DFT results

1. Sr3GaSb3 [P21/c]: r2SCAN+D3(BJ)-ATM E_f -1.07 eV/atom
2. HfCu2Si2 [I4/mmm, No. 139]: DFT-r2SCAN E_f -0.40 eV/atom
3. Ru2PtGa3 [Cmmm, No. 65]: DFT-PBEsol E_f -0.47 eV/atom
4. CoSe2 [P-3m1], sheet, 1 layer: r2SCAN+rVV10 E_f -0.19 eV/atom
5. CdHg4Se5 [I-4]: PET-OMAD-S (machine-learned potential) E_f -0.27 eV/atom
6. In2Ga3Al3As8 [R3m, No. 160]: LAK (remark: doubtful: it includes the strain energy of another functional's geometry) E_f -0.48 eV/atom
7. Mg2AgGaSe4 [I-42m, No. 121]: r2SCAN+rVV10 E_f -0.98 eV/atom
8. LiAuP2 [C2/m, No. 12]: r2SCAN+SOC (remark: doubtful: it includes the strain energy of another functional's geometry) E_f -0.39 eV/atom